Simulation summary

Formula; Case; Method; Remark; Result
oxygen at the Σ7 (321)[-111] symmetric tilt grain boundary in body-centered cubic molybdenum; 0.93 nm² per solute atom; r²SCAN; not checked against measurements; surface binding energy of the solute relative to an interstitial site in bulk Mo, negative for binding, at the most stable site on either fracture surface -4.17 eV
O at the coincidence interface of Mo(110) with Ta-terminated WC-type TaN(0001); one solute atom per 1.05 nm², matched at 15:14 surface cells, rotated by 0.4°, TaN strained by 1.4% and -0.7%; r²SCAN; "not checked against measurements; an idealized interface, with no sites tried inside the TaN; the host has moments that may be an artifact"; E_seg^FS, interstitial solute from bulk Mo to the Mo fracture surface (negative = bound) -4.17 eV
N at the coincidence interface of Mo(110) with N-terminated TiN(111); one solute per 0.98 nm² of interface, lattice-matched at 14:13 surface cells with a 0.8° twist, mismatch strain of 0.2% and -2.7% taken up by TiN; r²SCAN; "not checked against measurements; an idealized interface, with no sites tried inside the TiN; the fracture surfaces are metastable"; E_seg^FS, interstitial solute from bulk Mo to the TiN fracture surface (negative = bound) -0.14 eV
O at the coincidence interface of Mo(110) with O-terminated α-quartz SiO2(0001); one solute per 1.19 nm² of interface, lattice-matched at 17:6 surface cells with a 4.7° twist, mismatch strain of -0.9% and -4.3% taken up by SiO2; r²SCAN; "not checked against measurements; an idealized interface, with no sites tried inside the SiO2; the partner has distorted; the conductor would break within itself first; the fracture surfaces are metastable; the bare oxygen-rich face may have a lower form"; E_seg^FS, interstitial solute from bulk Mo to the Mo fracture surface (negative = bound) -4.71 eV